1. Ag6BiCl12 [R-3]: r2SCAN+rVV10 Fermi-level DOS including spin-orbit effects 0.61 per eV per atom